Calculated properties

A (100)-oriented surface of RbCuO₂ (space group #63) (12.1-Å-thick slab) was studied in vdW-DF3-opt2, where its ionization potential equals 3.72 eV. A (0001)-oriented surface of hexagonal K₃Bi (space group #194) (10.9-Å-thick slab) was studied in HSE06, where its ionization potential equals 2.59 eV. A (112̄0)-oriented surface of Cs₂PbF₆ (space group #164) (9.6-Å-thick slab) was studied in HSEsol, where its ionization potential equals 9.54 eV. The (010) surface of Cd3S2Te (space group Imm2) (12.8 Å film) was studied in PBEsol, where its ionization potential equals 5.29 eV. Within HSE06, a (001)-oriented surface of CsTlF₂ (space group #12) (10.8-Å-thick slab) is found to have an ionization potential of 6.13 eV. Within HSEsol, a sheet of Th2S2SeH2 (space group R-3m) (3 layers) is found to have an ionization potential of 7.80 eV. Within PBEsol, a (100)-oriented surface of ZnIn₂SnSb₄ (space group #121) (9.6-Å-thick slab) is found to have an ionization potential of 4.78 eV. A (010)-oriented surface of BaScAuS₃ (space group #11) (5.9-Å-thick slab) was studied in HISS, where its ionization potential equals 5.36 eV. Within r²SCAN+D4, a (100)-oriented surface of ordered Mg₀.₂Hg₀.₄Zn₀.₄Se (space group #119) (4.2-Å-thick slab) is found to have an ionization potential of 5.77 eV. Within HISS, the (010) surface of Sr2CaIn2As4 (space group C2/m) (8.5 Å film) is found to have an ionization potential of 3.90 eV. A (010)-oriented surface of Na₂TlAs (space group #11) (11.3-Å-thick slab) was studied in HISS+SOC, where its ionization potential equals 3.75 eV. A (010)-oriented surface of α-LiN₃ (11.5-Å-thick slab) was studied in optB86b-vdW, where its ionization potential equals 6.01 eV.